With DFT (r2SCAN), we obtain for Mg13Hg4Al12 (I-43m) a magnetization M of 0.00 Bohr magnetons per atom.
With DFT (r2SCAN), we obtain for interstitial H in SrAl2O4 (Pnma) an Eb of one added H atom of -3.57 eV, a relaxation volume Ω_rel of an interstitial hydrogen atom of 5.7 Å3 and a ΔM_tot of the cell on adding one H atom of 1 Bohr magnetons.
Calculations on ordered KHg0.5Cd0.5F3 (P21/c) with a fit to the RPA's screening (on r2SCAN's bands) yield a screening parameter of 1.38 Å⁻¹.
With hybrid DFT (HSE06), we obtain for Cs3(SH)2(SeH) (P-1) a magnetization M of 0.00 Bohr magnetons per atom.
With DFT (r2SCAN), we obtain for a (111)-oriented Mo3Ru surface (Pm-3n) a specific surface energy of 3.03 J/m².
With DFT (r2SCAN), we obtain for a neutral O monovacancy in ZnSc4Hf(AsO4)6 (Cm) a total magnetic moment change ΔM upon vacancy formation of 0.00 Bohr magnetons.
With DFT (r2SCAN), we obtain for a (110)-oriented Ca2PtSi3 surface (Fmmm) a WF of 3.85 eV.
Calculations on Na4O(SO4) (P21) with hybrid DFT (HSE06) yield a computed smallest valence-to-conduction band separation at the same k-point of 3.89 eV.
Calculations on TmPt4In (F-43m) with DFT (r2SCAN) yield a rigidity modulus of 60 GPa and an elastic modulus of 163 GPa.
With HSE06+D3, we obtain for WO2 (P63/mmc) a computed band gap Eg of 1.66 eV.
With DFT (r2SCAN), we obtain for Ta3InC2S2 (P63/mmc) a mass density of 9.97 g/cm3, an energy above the convex hull of competing phases of 33 meV atom⁻¹, a cohesive energy of 6.74 eV per atom and a total DOS at the Fermi energy of 0.31 per eV per atom.
Calculations on BP (P63mc) with r2SCAN+rVV10 yield a rigidity modulus of 174 GPa and an elastic modulus of 391 GPa. In the lab, BP (F-43m) shows a shear modulus of 136 GPa and a Young's modulus of 324 GPa.
With DFT (r2SCAN), we obtain for YRh2B2 (Fddd) a mass density of 7.37 g/cm3, an energy above the convex hull of competing phases of 24 meV atom⁻¹, a cohesive energy of 6.22 eV per atom and a total DOS at the Fermi energy of 0.39 per eV per atom.
Calculations on the (120) surface of V6Mo5Ru (Immm) with DFT (r2SCAN) yield a WF of 4.03 eV.
Calculations on a (33-1)-oriented GaAl2N3 surface (Cc) with DFT (r2SCAN) yield a specific surface energy of 2.33 J/m².
Calculations on the (10-1) surface of As23Se2S24Br23 (P1) with r2SCAN+rVV10 yield a specific surface energy of 0.22 J/m².